Calculated properties

Task: estimate the DFT (PBEsol) result for a neutral vacant phosphorus site (site 4 of 5) in ordered In0.2Ga0.8P in Cm (30-atom supercell, referenced to the pure elements) (remark: doubtful).
Answer: E_f 3.30 eV

Task: estimate the rVV10 result for a neutral vacant tellurium site (site 1 of 4) in GeBi4Te7 in P-3m1 (36-atom supercell, referenced to the pure elements).
Answer: E_f 1.67 eV

Task: estimate the DFT (PBEsol) result for a neutral vacant phosphorus site (3-fold site) in Au2P3 in C2/m (in the gold-rich limit, using a cell of 30 atoms).
Answer: E_f 1.78 eV

Q: What does PBE+D3(BJ) give for a neutral tellurium-on-bismuth antisite (site 3 of 4) in ordered Bi2SbTe2.5Se0.5 in P3m1 (36-atom supercell, referenced to the pure elements)?
A: The E_f is 1.31 eV.

Task: estimate the DFT (PBEsol) result for a neutral As vacancy in a sheet of BAs (32-atom cell, B-rich).
Answer: E_f 6.70 eV

Task: estimate the DFT-LDA result for a neutral vacant indium site in ordered In0.5Ga0.5S in P-6m2 (32-atom supercell, referenced to the pure elements) (remark: doubtful: it includes the strain energy of another functional's geometry).
Answer: E_f 2.84 eV

Q: What does vdW-DF-C09 give for a neutral Pb-on-Ge antisite in PbGe in F-43m (32-atom cell, Pb-rich) (remark: doubtful: it includes the strain energy of another functional's geometry)?
A: The E_f is 0.80 eV.

Q: What does SevenNet-l3i5 (machine-learned potential) give for a neutral selenium-on-tin antisite in a sheet of stannic selenide (in the tin-rich limit, using a cell of 36 atoms)?
A: The E_f is 2.43 eV.